{"formula": "Mg4Ag3Zn2", "sg": "C2/m", "xc": "r2SCAN", "volume-specific absorption cross-section σ_abs/V of a small sphere in H₂O (400–700 nm) [μm²/μm³]": 9.9, "volume-specific absorption cross-section σ_abs/V of a small sphere in H₂O (700–1350 nm) [μm²/μm³]": 3.0}
{"formula": "Rb2TlFeO4", "sg": "I-4", "xc": "r2SCAN+U", "total magnetic moment per atom [μB/atom]": 0.00}
{"formula": "Hf3Co2Ir", "sg": "Cmmm", "xc": "r2SCAN", "volume-specific absorption cross-section σ_abs/V of a small sphere in H₂O (400–700 nm) [μm²/μm³]": 11, "volume-specific absorption cross-section σ_abs/V of a small sphere in H₂O (700–1350 nm) [μm²/μm³]": 6.9}
{"formula": "Fe4O3F5", "sg": "Cmcm", "xc": "r2SCAN+U", "conduction-band effective mass [m₀]": 21.00}
{"formula": "Y2RuIr3Si4", "sg": "P-4m2", "case": "Mössbauer signal from 99Ru nuclei", "xc": "r2SCAN", "Ru IS vs. Ru metal [mm/s]": -0.31, "quadrupole coupling eQV_zz at the Ru site [mm/s]": 0.61, "Ru-site V_zz [×10²¹ V/m²]": 7.86, "(V_xx − V_yy)/V_zz at the Ru site": 0.00}
{"formula": "Cs3Dy3PaS8", "sg": "R-3m", "xc": "r2SCAN+rVV10 shifted to the HSE06 gap", "n(0)": 2.09, "optical dielectric constant": 4.38, "n(589 nm)": 2.21, "zero-frequency electronic birefringence Δn(0)": 0.097, "Δn at 589 nm": 0.203, "direct optical absorption onset E_onset at 1 μm⁻¹ [eV]": 2.08}
{"formula": "Ga2TeSeS", "sg": "Cc", "xc": "r2SCAN+rVV10", "cell volume per atom [Å³/atom]": 25.3}
{"formula": "cubic perovskite SrPdH3", "xc": "r2SCAN", "mean Bader charge on strontium atoms [e]": 1.47, "mean Bader charge on palladium atoms [e]": -0.32, "mean Bader charge on hydrogen atoms [e]": -0.38}
{"formula": "Yb2CdPb", "sg": "Fm-3m", "xc": "r2SCAN", "average Bader volume of Yb [Å³]": 19.1, "average Bader volume of Cd [Å³]": 31.7, "average Bader volume of Pb [Å³]": 39.4}
{"formula": "Sc2Pt2SbAs", "sg": "Pm", "xc": "r2SCAN", "K/μ": 2.30, "compressional wave velocity [km/s]": 4.64, "v_t [km/s]": 2.43, "average sound velocity [km/s]": 2.72, "characteristic Debye temperature Θ [K]": 297, "κ_min [W m-1 K-1]": 0.71}
{"formula": "NiHg4", "sg": "Im-3m", "xc": "r2SCAN", "orbital-resolved DOS at E_F for Ni 3d (eV⁻¹ per Ni atom)": 0.28, "orbital-resolved DOS at E_F for Hg 5d (eV⁻¹ per Hg atom)": 0.004}
{"formula": "Zr2TeSe2", "sg": "C2/c", "xc": "r2SCAN", "electronic DOS at the Fermi energy [per eV per atom]": 0.57}
{"formula": "SrNi2Ti2O7", "sg": "Fmm2", "xc": "r2SCAN+U", "E_form [eV/atom]": -2.64}
{"formula": "LiErO2", "sg": "P21/c", "xc": "r2SCAN", "m*_DOS (electrons) [m₀]": 0.47, "conduction band effective density of states N_c at 300 K [per cm³]": 8e+18, "energy distance from the lowest conduction band to the next [eV]": 1.16, "m_h [m₀]": 1.6, "density of states effective mass of holes [m₀]": 5.5, "effective density of states for holes at T = 300 K [per cm³]": 3.2e+20}
{"formula": "Sr2Ge3O8", "sg": "P21/c", "xc": "r2SCAN", "shear modulus [GPa]": 27.3, "elastic modulus (E) [GPa]": 70.4, "Poisson's coefficient ν": 0.29, "density ρ [g/cc]": 4.37, "incompressibility K [GPa]": 51.2, "universal anisotropy index A^U": 1.2}
{"formula": "ZrRhPt", "sg": "P63/mmc", "xc": "r2SCAN", "shear modulus [GPa]": 46.8, "elastic modulus (E) [GPa]": 131, "Poisson's coefficient ν": 0.40, "density ρ [g/cc]": 13, "incompressibility K [GPa]": 210, "universal anisotropy index A^U": 2.0}
{"formula": "TiVCrMn", "sg": "P4mm", "xc": "r2SCAN", "orbital-resolved DOS at E_F for Ti 3d (eV⁻¹ per Ti atom)": 0.82, "orbital-resolved DOS at E_F for V 3d (eV⁻¹ per V atom)": 0.45, "orbital-resolved DOS at E_F for Cr 3d (eV⁻¹ per Cr atom)": 0.70, "orbital-resolved DOS at E_F for Mn 3d (eV⁻¹ per Mn atom)": 0.70}
{"formula": "BaSc2O(BO3)2", "sg": "R32", "xc": "r2SCAN", "E_form [eV/atom]": -3.17}
{"formula": "Cs2NpI5Br", "sg": "I4mm", "xc": "r2SCAN+rVV10", "Np spin moment magnitude (with SOC) [μ_B]": 2.89}
{"formula": "Ti2CoGa2", "sg": "I41/amd", "xc": "r2SCAN", "E_form [eV/atom]": -0.46}
{"formula": "Ag2ZnSiO4", "sg": "Pc", "xc": "r2SCAN + spin-orbit coupling", "spin-splitting energy ΔE (VB) [meV]": 93, "spin-splitting energy ΔE (CB) [meV]": 0.00}
{"formula": "Mg5MnSb4", "sg": "P3m1", "xc": "r2SCAN+rVV10", "cell volume per atom [Å³/atom]": 25.4}
{"formula": "LaRuPdGe2", "sg": "I-4m2", "xc": "r2SCAN", "bulk modulus B_0 [GPa]": 120}
{"formula": "orthorhombic CsClO4", "xc": "r2SCAN shifted to the HSE06 gap", "refractive index n along [100] at λ = 589 nm": 1.56, "refractive index n along [010] at λ = 589 nm": 1.55, "refractive index for 589 nm light polarised parallel to the c-axis": 1.55, "experiment": "refractive index = 1.479 (at 589 nm)"}
{"formula": "Ca2Ni3Ge5", "sg": "Ibam", "xc": "r2SCAN", "450 nm reflectance [%]": 44, "550 nm reflectance [%]": 48, "633 nm reflectance [%]": 53, "650 nm reflectance [%]": 54}
{"formula": "La2MnAu3Ge4", "sg": "P-4m2", "xc": "r2SCAN", "number of 5d electrons per lanthanum atom in filled states": 2.1, "DOS-weighted average of E − E_F over occupied La 5d states [eV]": -2.84, "number of 4f electrons per lanthanum atom in filled states": 0.2, "DOS-weighted average of E − E_F over occupied La 4f states [eV]": -1.93, "number of 3d electrons per manganese atom in filled states": 5.5, "DOS-weighted average of E − E_F over occupied Mn 3d states [eV]": -3.41}
{"formula": "Tm3GaO6", "sg": "Cmc21", "xc": "r2SCAN shifted to the HSE06 gap", "refractive index n along [100] at λ = 589 nm": 1.92, "refractive index n along [010] at λ = 589 nm": 1.92, "refractive index for 589 nm light polarised parallel to the c-axis": 1.95}
{"formula": "BaAg3In2", "sg": "Cmcm", "xc": "r2SCAN", "number of 5p electrons per barium atom in filled states": 6.0, "DOS-weighted average of E − E_F over occupied Ba 5p states [eV]": -14.26, "number of 4d electrons per silver atom in filled states": 9.8, "DOS-weighted average of E − E_F over occupied Ag 4d states [eV]": -5.07, "number of 5s electrons per indium atom in filled states": 1.3, "DOS-weighted average of E − E_F over occupied In 5s states [eV]": -5.90}
{"formula": "MgPd2Zn5", "sg": "Pbam", "xc": "r2SCAN", "absolute value of the nuclear quadrupole coupling constant of palladium [MHz]": 10.6, "maximum palladium nuclear quadrupole resonance (NQR) frequency [MHz]": 3.08}
{"formula": "C4H12CaO10", "sg": "P-1", "xc": "r2SCAN + spin-orbit coupling", "r2SCAN-calculated gap including spin-orbit effects [eV]": 4.85}
{"formula": "Ca3Ni6PtC2", "sg": "R-3m", "xc": "r2SCAN", "mean Bader charge on calcium atoms [e]": 1.30, "mean Bader charge on nickel atoms [e]": -0.09, "mean Bader charge on platinum atoms [e]": -1.39, "mean Bader charge on carbon atoms [e]": -1.00}
{"formula": "Sr4TeS3", "sg": "R-3m", "xc": "GW (G0W0 from r2SCAN)", "calculated lowest direct bandgap [eV]": 3.82, "Z factor at the valence band edge": 0.79, "Z(CBM)": 0.82, "calculated band gap including spin-orbit coupling [eV]": 2.94, "calculated direct gap E_g,dir with spin-orbit coupling included [eV]": 3.77}